DFT results

formula & space group & system & method & remark & result \\
\hline
gas-phase reaction TaMeF4 → TaMeF3 + F & - & - & CCSD(T)//PBE0-D3(BJ) & - & DH_298 (bond dissociation enthalpy) 597.3 kJ mol⁻¹ \\
thermal ALD of Mo on Mo(110) from MoOCl3, then NH3 & - & doses: 10 Pa for 2 s then 100 Pa for 10 s, with 5 s purges & a mean-field microkinetic model on r²SCAN+rVV10//rev-vdW-DF2 (worse than guessing on published processes) & this model missed its lab check; saturation is unsure, as dense layers rebuild the surface; no growth of Mo, with solid MoN favoured; that may be false, as this functional puts deposition too far uphill; not yet steady & net number of Mo atoms deposited per unit area per cycle at 100 °C 0.00 atoms/nm² \\
Si & Fd-3m & in compression along [110], other stresses relaxed & DFT (r2SCAN) & - & true compressive stress at 0.8% compression 1.42 GPa; true compressive stress at 2% compression 3.64 GPa; true compressive stress at 4% compression 7.58 GPa; true compressive stress at 6% compression 11.8 GPa; true compressive stress at 8% compression 16.1 GPa; true compressive stress at 10% compression 19.9 GPa \\
amorphous InGaZnO4 & - & O atom (bonded to 1 In, 1 Ga and 1 Zn; to 1 In, 1 Ga and 2 Zn without the defect; 2.68 Å from the defect) at an O vacancy (charge +2; the missing O was bonded to 3 In and 1 Ga; nearest metals Ga at 2.1 Å, In at 2.3 Å, In at 2.4 Å, In at 2.5 Å and Zn at 3.1 Å) & LAK on r²SCAN geometries & such values missed their lab check; a learned potential made the glass; includes a lasting rearrangement of the glass & electric quadrupole coupling constant C_Q of the O-17 nucleus 5.15 MHz \\
ZrN & Fm-3m, No. 225 & Ru solute, chemical-potential range limited by precipitation of the pure elements or by vacancies forming spontaneously, without other compounds as competing phases & optB86b-vdW on r²SCAN geometries & not checked against measurements & equilibrium interstitial diffusion activation energy Q in the Zr-rich limit, measured from its lowest-energy site 5.13 eV; equilibrium interstitial diffusion activation energy Q in the N-rich limit, measured from its lowest-energy site 6.93 eV \\
amorphous In-Zn oxide (In:Zn = 1:5) & - & O atom (bonded to 1 In and 3 Zn; 3.38 Å from the defect) at an O vacancy (charge 0; the missing O was bonded to 4 Zn; nearest metals Zn at 1.5 Å, Zn at 1.8 Å, Zn at 2.0 Å, Zn at 2.4 Å and Zn at 3.2 Å) & LAK on r²SCAN geometries & such values missed their lab check; a learned potential made the glass & electric quadrupole coupling constant C_Q of the O-17 nucleus -2.17 MHz \\
bimolecular gas-phase abstraction step OH + SiH(CH3)3 → H2O + Si(CH3)3 & - & - & ωB97X-D3(BJ) & - & reacting Si-H bond length in reactant 1 1.49 Å; first-reactant Mayer bond order for the Si–H bond that undergoes reaction 0.94; Hirshfeld atomic charge on silicon in reactant 1 0.36 e \\
silanol-terminated SiO2(101) in the α-cristobalite structure, α_OH = 4.9 OH/nm² (single silanols only) & - & reaction O-GaEt2* + NH3 → O-GaEt(NH2)* + C2H6 (co-reactant's ligand exchange; following O-H* + GaEt3 → O-GaEt2* + C2H6; the grafted Ga is bonded to one O and one OH of the surface), 1.63 nm² supercell & RPBE//r²SCAN+rVV10 & r2SCAN+rVV10 missed its lab check on barriers & activation barrier relative to the adsorbed state 1.34 eV; transition state energy with respect to the isolated reactants 0.61 eV; E_a,rev (from adsorbed products) 1.14 eV \\
monoclinic HfO2(-111) hydroxylated to 2.3 bridged and 2.3 terminal OH groups/nm² & - & surface O atom (bonded to Hf, and to Zr of the adsorbate; accepting an H bond from N, accepting an H bond from O; level with the adsorbate-free surface's top heavy atom) beside reacted Zr(NMe2)4 (split into C6H18N3Zr (on Hf and O) and C2H7N (with H from the slab, with no bond to the surface)), surface concentration Γ = 0.76 nm⁻² & HSE06 ΔSCF on r²SCAN+rVV10 geometries & its lab check passed, but had no case like this; other products may be lower & O 1s binding energy (referenced to the vacuum level of the adsorbate-free surface, calibrated to one measured line) 534.92 eV; XPS chemical shift of O 1s from the substrate component -0.27 eV \\
the gas-phase silylation Ga(CH3)3 + SiH2Cl2 → Ga(SiHCl2)(CH3)2 + CH4 & - & - & transition-state theory with Eckart tunneling on ωB97M-V//ωB97X-D3(BJ) & not checked against measurements & log10 of the per-collision reaction probability at 100 °C in the high-pressure limit -24.6; log10 of the per-collision reaction probability at 200 °C in the high-pressure limit -20.6; log10 of the per-collision reaction probability at 300 °C in the high-pressure limit -17.9; log10 of the per-collision reaction probability at 400 °C in the high-pressure limit -16.0 \\
the gas-phase reaction CF3 → CF2 + F & - & - & ωB97M-V//PBE0-D3(BJ) & - & DH_298 (bond dissociation enthalpy) 344.9 kJ mol⁻¹; reaction Gibbs energy, Δ_rG, at T = 298 K and p = 1 bar 305 kJ mol⁻¹; reaction Gibbs energy, Δ_rG, at T = 500 K and p = 1 bar 277 kJ mol⁻¹; reaction Gibbs energy, Δ_rG, at T = 700 K and p = 1 bar 249 kJ mol⁻¹ \\
an isolated pair of neutral Sc and Ti atoms & - & lowest electronic state found, relative to the separate atoms & scalar-relativistic ωB97M-V & not checked against measurements & E_int at R = 0.2 Å 8855.8 eV; E_int at R = 0.25 Å 5569.1 eV; E_int at R = 0.3 Å 3651.0 eV; E_int at R = 0.35 Å 2471.8 eV; E_int at R = 0.4 Å 1722.2 eV; E_int at R = 0.45 Å 1240.3 eV \\
lone Ag ad-atom directly on GaN(10-10), with no layer in between & - & - & DFT-PBEsol & the same calculation in r2SCAN+rVV10 missed its lab check on barriers & ΔE_hop, easy direction 0.323 eV; activation energy for adatom hopping in the second easiest direction 0.616 eV \\
tetragonal (P42/nmc) Hf0.5Zr0.5O2 with Y on 6.25% of the cation sites and compensating vacancies on 1.56% of the O sites & - & clamped to the polar phase's (111) plane at +2% biaxial strain, in its own lowest orientation, one quasi-random Hf15Zr15Y2O63 cell & DFT (LDA) & the same calculation in r2SCAN+rVV10 missed its lab check; the tetragonal cell is distorted, and is tetragonal only on average & mean static relative permittivity at constant strain 33.8; static κ normal to the film at fixed strain, fourfold axis about 55° off the film normal 24.6; minimum principal static dielectric constant (clamped, constant strain) 21.5; ε_2^S (static, ε_1^S ≤ ε_2^S ≤ ε_3^S, principal values) 28.4; largest principal static ε_r at constant strain 51.5 \\
Pb2ZrTiO6 & R3m, No. 160 & H_{i} center & DD-RSH-CAM & a lower state may be missing; this method missed its lab check on levels & emission bandwidth at room temperature for hole capture by a center of charge 0 0.72 eV \\
Al3Y & P63/mmc, No. 194 & Al-rich by 0.2 at.% & RPBE + transition-state theory with r²SCAN vibrations & the same calculation in r2SCAN missed its lab check on diffusion in compounds; a lower path may exist & E_a(D_f.u., ∥ c, 300 °C) for net transport of whole formula units, non-tracer 3.18 eV; base-10 logarithm of the formula-unit diffusion coefficient for net, non-tracer transport parallel to c, in cm²/s, at 100 °C -44.4; base-10 logarithm of the formula-unit diffusion coefficient for net, non-tracer transport parallel to c, in cm²/s, at 300 °C -29.4; base-10 logarithm of the formula-unit diffusion coefficient for net, non-tracer transport parallel to c, in cm²/s, at 400 °C -25.3 \\
two-atom system of uncharged Y and Pt in free space & - & lowest-energy electronic solution found, vs. two non-interacting atoms & scalar-relativistic r²SCAN & not checked against measurements; lacks spin-orbit coupling, which matters here & E_int at R = 1.1 Å 145.2 eV; E_int at R = 1.2 Å 89.04 eV; E_int at R = 1.3 Å 54.01 eV; E_int at R = 1.4 Å 31.82 eV; E_int at R = 1.5 Å 17.59 eV; E_int at R = 1.6 Å 8.531 eV \\
decomposition of surface-bound HN(CH3)2 to surface-bound CH3NHCH2 and hydrogen adatom on W(110) & - & - & RPBE//rev-vdW-DF2 & - & reaction barrier measured from the adsorbed reactant 0.74 eV; apparent activation barrier, referenced to the gas-phase reactant 0.18 eV \\
gaseous RuF(CO) & - & name: carbonylfluororuthenium & B2GP-PLYP-D3(BJ)//ωB97X-D3(BJ) & not checked against measurements; not a one-electron transition, so may not be a spectrum's first strong band & VIE 9.68 eV \\
bare ruthenium(0001) & - & reaction SiMe2Cl2 → SiC2H6* + Cl* + Cl* (in which further bonds part too; SiMe2Cl2 = dichlorodimethylsilane), surface cell area 1.01 nm² & r²SCAN+rVV10 & not checked against measurements; other bonds change too & annealed-surface reaction energy, separated reactants to adsorbed products -3.39 eV \\
TaN & P-6m2, No. 187 & Ru_{N} center & DFT (r2SCAN) & not checked against measurements; may not be converged with the cell's size & Ru impurity formation energy, referenced to bulk Ru and N2 11.10 eV \\
polar Pca2₁ phase of ZrO2 with 3.12 cat.% Sr and compensating vacancies on 1.56% of O sites & - & coherent with the (111) plane of the polar phase at 0% biaxial strain, in its own most stable orientation, one SQS supercell (Zr31SrO63) & HSE06 on r²SCAN+rVV10 geometries & not checked against measurements & ΔE relative to the polar Pca2_1 film 0.0 meV per formula unit \\
HCHO adsorbed on Ir(111) with a precoverage of 3.9 CH nm⁻² & - & supercell area of 1.03 nm² & r²SCAN+rVV10//rev-vdW-DF2 & the same calculation in rev-vdW-DF2 missed its lab check on clean surfaces; an adsorbed state may be short-lived & adsorption energy difference from the bare surface (positive if weaker) 0.25 eV \\
the aqueous equilibrium [Ga(H2O)6]³⁺ + C3H6NO2⁻ ⇌ [Ga(C3H6NO2)(H2O)4]²⁺ + 2 H2O & - & ligand, in any protonation state: L-alaninate & r²SCAN-D4/SMD//B3LYP-D4 with no outer waters & the same calculation in ωB97M-V/SMD missed its lab check; the method's mean absolute error on like measurements is 8.8 log units & common logarithm of the equilibrium binding constant at 25 °C 22.1 \\